Calculated properties

Crystal, Case, Functional, Mixing energy relative to isostructural Mg2CaCl6 and Mg2ZnCl6 sheets [meV atom⁻¹]
CaCl12Mg4Zn, freestanding sheet, r2SCAN meta-GGA, 5.700